crystal; system; functional; remark; common logarithm of the fraction of sites occupied by the intact molecule at equilibrium at 250 °C, disregarding reactions
amorphous SiO2 with 4.1 OH per nm²; W(CO)6 adsorbed, 1.45 nm² cell, gas at 10 Pa; transition-state theory on optB88-vdW//r2SCAN+rVV10; "not checked against measurements; one patch of a glass that a learned potential made; the slab has a lower form"; -5.4